Within hybrid DFT (HSE06), a carbon monovacancy adjacent to a substitutional vanadium impurity at the silicon site in 4H-SiC (4H host, C-sublattice h site and Si-sublattice k site, +2 charge state, spin-1/2, near-Cs symmetry) is found to have a net spin on all the C atoms of -0.09 electrons, a net spin on all the Si atoms of 0.03 electrons and a net spin on all the V atoms of 1.06 electrons.